DFT results

* AlPtSr (P6̄2m): DFT (PBEsol) electronic density of states near the Fermi level (within about 0.2 eV) 0.492 states/eV per atom, polycrystalline shear modulus in the Voigt-Reuss-Hill approximation 29.82 GPa, isotropic Young's modulus in the Voigt–Reuss–Hill (VRH) scheme 79.53 GPa, elastic stiffness constant C11 101.1 GPa, elastic stiffness constant C12 63.77 GPa, elastic stiffness constant C13 62.68 GPa
* Al₃RhRu₂ (P4/mmm): DFT (PBEsol) electronic density of states near the Fermi level (within about 0.2 eV) 0.612 states/eV per atom
* AuCa₂Pt₃ (R3̄m): r2SCAN meta-GGA electronic density of states near the Fermi level (within about 0.2 eV) 0.554 states/eV per atom
* InMgScZn (Pmmm): HSE12s electronic density of states near the Fermi level (within about 0.2 eV) 0.366 states/eV per atom, mean Fermi velocity ⟨vF⟩ 8.088 10⁵ m/s
* eta-AuSn₄ (Ccce), +1.6% [001] uniaxial strain: rMS-RPBEl electronic density of states near the Fermi level (within about 0.2 eV) 0.439 states/eV per atom
* YVN2 (R-3m): SG4 electronic density of states near the Fermi level (within about 0.2 eV) 0.494 states/eV per atom, mean Fermi velocity ⟨vF⟩ 2.956 10⁵ m/s
* MgHfAu2 (Fm-3m), on the lattice of MgHfPd2: optB88-vdW electronic density of states near the Fermi level (within about 0.2 eV) 0.457 states/eV per atom, mean Fermi velocity ⟨vF⟩ 6.718 10⁵ m/s
* CaPbRh₂Tl (I4mm), under 5 GPa: r2SCAN meta-GGA electronic density of states near the Fermi level (within about 0.2 eV) 0.405 states/eV per atom
* Ca2Si3 (Immm): r2SCAN meta-GGA electronic density of states near the Fermi level (within about 0.2 eV) 0.403 states/eV per atom, unscreened plasma energy averaged over polarisation directions 5.564 eV, orientationally averaged ρλ figure of merit 13.33 10⁻¹⁶ Ω m²
* OSc₃Zr (Pm3̄m): rSCAN electronic density of states near the Fermi level (within about 0.2 eV) 1.406 states/eV per atom
* CN₂Ti₃ (Immm): HSE06 hybrid DFT electronic density of states near the Fermi level (within about 0.2 eV) 0.285 states/eV per atom
* BiPb₂Sr (P4/mmm), under biaxial strain of +1.6% in the (110) plane, other dimensions fixed: sX-LDA (remark: doubtful) electronic density of states near the Fermi level (within about 0.2 eV) 0.520 states/eV per atom
* Au₃PdTi₂ (P4mm), keeping the Zr₂PdAu₃ lattice: DFT-LDA electronic density of states near the Fermi level (within about 0.2 eV) 0.712 states/eV per atom
* Y2IrSi (Amm2): r2SCAN meta-GGA electronic density of states near the Fermi level (within about 0.2 eV) 0.629 states/eV per atom, mean Fermi velocity ⟨vF⟩ 3.339 10⁵ m/s
* Cu3Ge (I4/mmm): r2SCAN meta-GGA electronic density of states near the Fermi level (within about 0.2 eV) 0.248 states/eV per atom, mean Fermi velocity ⟨vF⟩ 8.898 10⁵ m/s, unscreened plasma energy averaged over polarisation directions 7.261 eV, intraband plasma energy for polarisation parallel to the basal plane 7.585 eV, bare c-axis plasma frequency ωp,c 6.565 eV, orientationally averaged ρλ figure of merit 9.118 10⁻¹⁶ Ω m²
* AlNiPtTi (F4̄3m): r2SCAN-L electronic density of states near the Fermi level (within about 0.2 eV) 0.837 states/eV per atom, mean Fermi velocity ⟨vF⟩ 2.994 10⁵ m/s
* ZrMgSi (P-6m2), on the lattice of ZrZnSi: WC electronic density of states near the Fermi level (within about 0.2 eV) 0.171 states/eV per atom, mean Fermi velocity ⟨vF⟩ 4.073 10⁵ m/s
* GaZn₂Zr (Fm3̄m): HSE06 hybrid DFT electronic density of states near the Fermi level (within about 0.2 eV) 0.542 states/eV per atom, mean Fermi velocity ⟨vF⟩ 6.767 10⁵ m/s
* CaGe₂Sc (Amm2), keeping the YScGe₂ lattice: WC electronic density of states near the Fermi level (within about 0.2 eV) 0.623 states/eV per atom, mean Fermi velocity ⟨vF⟩ 3.528 10⁵ m/s
* GeNbPd (I4/mmm): HSE06 hybrid DFT electronic density of states near the Fermi level (within about 0.2 eV) 0.387 states/eV per atom
* AgAl₃NiPt (P4mm), keeping the PtNiCuAl₃ lattice: DFT (PBEsol) electronic density of states near the Fermi level (within about 0.2 eV) 0.277 states/eV per atom
* rock-salt CTa, (110) in-plane biaxial strain of -0.5%: AM05 electronic density of states near the Fermi level (within about 0.2 eV) 0.302 states/eV per atom, mean Fermi velocity ⟨vF⟩ 9.752 10⁵ m/s, strain-induced change in total energy 1.145 meV/atom, mean in-plane stress σ∥ (positive = tensile) -3.514 GPa
* CHfN₃Zr₃ (Amm2): rMS-RPBEl electronic density of states near the Fermi level (within about 0.2 eV) 0.271 states/eV per atom
* rock-salt InN, +1.5% [110] uniaxial strain: optB88-vdW electronic density of states near the Fermi level (within about 0.2 eV) 0.180 states/eV per atom, mean Fermi velocity ⟨vF⟩ 2.737 10⁵ m/s, strain-induced change in total energy 2.301 meV/atom, stress along the uniaxial loading direction (positive for tension) 3.619 GPa